[HSE06] O interstitial defect in the vicinity of the monoclinic HfO2(001)/a-SiO2 interface, 6.3 Å into the monoclinic HfO2 from interface 1, bonded to 3 Hf + 1 O at charge +2, bonded to 3 Hf at charge -2 (remark: one site in one model; a metastable level; the defect moves or rebonds away from this site; its depth differs with its charge; this method missed its lab check; includes rebonding): unrelaxed (vertical) level for charge -1→-2, measured up from the VBM of monoclinic HfO2 = 3.96 eV, relaxation energy after the vertical transition from charge -1 to -2 = 2.00 eV, unrelaxed (vertical) level for charge -2→-1, measured up from the VBM of monoclinic HfO2 = 0.37 eV, relaxation energy after the vertical transition from charge -2 to -1 = 1.59 eV, configuration-coordinate difference ΔQ between the -1 and -2 charge states = 7.0 amu^½ Å